Simulation summary

formula; system; theory; remark; thermodynamically stable charge state with EF at the valence band maximum of amorphous In3GaZn2O8 [e]; thermodynamically stable charge state for EF at the a-In3GaZn2O8 CBM [e]
near-interface N_O plus H in an a-HfO2/a-In3GaZn2O8 stack; at a depth of 6.4 Å in amorphous In3GaZn2O8 from interface 1; r2SCAN; "one site in one model; shallow levels aren't counted; the passivant doesn't stay bonded at the defect; includes a wider rearrangement of the stack"; 4; 0.00